Simulation summary

formula  space group  method  result
Ti$_{3}$W$_{3}$C$_{5}$N  P6$_{3}$mc, No. 186  r²SCAN  density 10.55 g/cm³; energy above competing phases 11 meV/atom; cohesive energy 7.49 eV/atom; states at Fermi level 0.30 per eV per atom
BeWO$_{4}$  P3$_{1}$21, No. 152  r²SCAN  density 4.87 g/cm³; energy above competing phases 44 meV/atom; cohesive energy 6.32 eV/atom
W$_{3}$Ni$_{4}$Pt$_{2}$  Cmcm, No. 63  r²SCAN  density 16.41 g/cm³; energy above competing phases 26 meV/atom; cohesive energy 6.14 eV/atom; states at Fermi level 0.43 per eV per atom
PtCuAl$_{4}$  P4/mmm, No. 123  r²SCAN  density 6.17 g/cm³; energy above competing phases 4 meV/atom; cohesive energy 4.58 eV/atom; states at Fermi level 0.33 per eV per atom